Simulation summary

We ran PBEsol on Na_Sr in BaSrGa3Al [P3m1, no. 156] (1 in 4) and found that its a is 4.386 Å, its c-axis lattice parameter is 9.693 Å, its average distance from the dopant site to its 12 nearest neighbors is 3.429 Å and its relative variation of the volume per atom is -1.018 %.
We ran PBE on a (10-10) slab of MgIn5 (about 10 Å thick ({11-20} on the underlying hexagonal axes)) and found that its density of states N(E) averaged over approximately EF ± 0.2 eV is 0.486 states/eV per atom.
When Mg2Zn4S3Te3 [Cm, no. 8] is calculated with vdW-DF-cx, the computed energy band gap is 0.8 eV.
We ran PBE on the (110) surface of B2 CoFe [Pm-3m] (6.0 Å film) and found that its density of states N(E) averaged over approximately EF ± 0.2 eV is 0.775 states/eV per atom, its spin polarization P close to the Fermi level is -53.94 % and its maximum spin magnetic moment on a single atom is 2.882 μ_B.